TaCoNi6 (P4/mmm, no. 123) by r²SCAN+SOC -> Co orbital moment for magnetization along the c axis 0.066 μB
Nb2Co2In (Cmmm, no. 65) by r²SCAN+SOC -> m_orb(Nb) for M ∥ a 0.008 μB
CrNi14Rh (Amm2, no. 38) by r²SCAN+SOC -> orbital magnetic moment of chromium with spins along the b axis -0.016 μB, orbital magnetic moment of rhodium with spins along the b axis 0.016 μB, Cr orbital moment for magnetization along the c axis 0.010 μB, Rh orbital moment for magnetization along the c axis -0.006 μB
MoFeB (Cmcm) by r²SCAN+SOC -> Fe orbital moment for magnetization along the c axis 0.058 μB, m_orb(Fe) for M ∥ a 0.055 μB
RaCr2(P2O7)2 (P-1, no. 2) by r²SCAN+SOC -> orbital magnetic moment of chromium with spins along [0.90 1 −0.02] -0.027 μB, orbital magnetic moment of chromium with spins along [−0.91 1 0.51] -0.026 μB
MnRhPd14 (Amm2, no. 38) by r²SCAN+SOC -> orbital magnetic moment of manganese with spins along the b axis 0.014 μB, orbital magnetic moment of rhodium with spins along the b axis 0.104 μB, m_orb(Mn) for M ∥ a 0.015 μB, m_orb(Rh) for M ∥ a 0.093 μB
MnPt2Zn6 (C2/m, no. 12) by r²SCAN+SOC -> Mn orbital moment for magnetization along [2 0 −1] 0.012 μB, Pt orbital moment for magnetization along [2 0 −1] 0.024 μB, orbital magnetic moment of manganese with spins along the b axis 0.008 μB, orbital magnetic moment of platinum with spins along the b axis 0.036 μB
WCo2Rh (Amm2, no. 38) by r²SCAN+SOC -> Rh orbital moment for magnetization along the c axis 0.007 μB, orbital magnetic moment of rhodium with spins along the b axis 0.006 μB
BaMnCl4 (I41/amd) by r²SCAN+SOC -> Mn orbital moment for magnetization along the c axis 0.004 μB, m_orb(Mn) for M ∥ a 0.005 μB
ScFe4Ge2 (P4_2/mnm, no. 136) by r²SCAN+SOC -> Fe orbital moment for magnetization along the c axis 0.058 μB, m_orb(Fe) for M ∥ a 0.058 μB
CuMnSe2 (P-4m2) by r²SCAN+SOC -> Mn orbital moment for magnetization along the c axis 0.018 μB, Se orbital moment for magnetization along the c axis 0.010 μB, Cu orbital moment for magnetization along [110] 0.017 μB, Mn orbital moment for magnetization along [110] 0.018 μB, Se orbital moment for magnetization along [110] 0.011 μB
TiFeCo2 (P4/mmm, no. 123) by r²SCAN+SOC -> Ti orbital moment for magnetization along the c axis -0.016 μB, Fe orbital moment for magnetization along the c axis 0.053 μB, m_orb(Ti) for M ∥ a -0.013 μB, m_orb(Fe) for M ∥ a 0.059 μB
LaCo6Sn4 (P-6m2, no. 187) by r²SCAN+SOC -> La orbital moment for magnetization along the c axis -0.020 μB, m_orb(La) for M ∥ a -0.015 μB
Rh5Pt6Cu (Immm, no. 71) by r²SCAN+SOC -> orbital magnetic moment of copper with spins along the b axis -0.003 μB, m_orb(Cu) for M ∥ a -0.004 μB
MoFeRhPt (I-4m2) by r²SCAN+SOC -> m_orb(Rh) for M ∥ a 0.007 μB
Zr2VPt (P4/mmm, no. 123) by r²SCAN+SOC -> m_orb(Zr) for M ∥ a -0.010 μB, m_orb(V) for M ∥ a -0.045 μB
MnInCrS4 (Imma, no. 74) by r²SCAN+SOC -> m_orb(Mn) for M ∥ a 0.005 μB, m_orb(Cr) for M ∥ a -0.018 μB, orbital magnetic moment of manganese with spins along the b axis 0.005 μB, orbital magnetic moment of chromium with spins along the b axis -0.018 μB
ZrVSe4 (C2/m, no. 12) by r²SCAN+SOC -> orbital magnetic moment of vanadium with spins along [1 0 0.04] -0.036 μB, orbital magnetic moment of vanadium with spins along the b axis -0.023 μB
YCoSi (Pnma) by r²SCAN+SOC -> m_orb(Si) for M ∥ a 0.000 μB, Co orbital moment for magnetization along the c axis 0.056 μB, Si orbital moment for magnetization along the c axis 0.002 μB
Ni9IrZn2 (P4/mmm) by r²SCAN+SOC -> Ir orbital moment for magnetization along the c axis 0.105 μB, m_orb(Ir) for M ∥ a 0.132 μB
AuCrS4 (P2/m, no. 10) by r²SCAN+SOC -> orbital magnetic moment of chromium with spins along the b axis -0.010 μB, orbital magnetic moment of chromium with spins along [1 0 −0.65] -0.014 μB
NiAs-type CrSe (P63/mmc) by r²SCAN+SOC -> Cr orbital moment for magnetization along the c axis -0.003 μB, Se orbital moment for magnetization along the c axis 0.008 μB, m_orb(Cr) for M ∥ a -0.003 μB, m_orb(Se) for M ∥ a 0.007 μB
Ag2MnF6 (P42/mnm) by r²SCAN+SOC -> Mn orbital moment for magnetization along the c axis -0.018 μB
MnAu4In (P4/mmm, no. 123) by r²SCAN+SOC -> Mn orbital moment for magnetization along the c axis 0.012 μB, m_orb(Mn) for M ∥ a 0.001 μB